Computed values

Compound & Symmetry & Theory & Average vacancy-set energy [eV] \\
\hline
Al$_{2}$CoZr$_{6}$ & P-62m, hexagonal & r2SCAN meta-GGA & 2.23 \\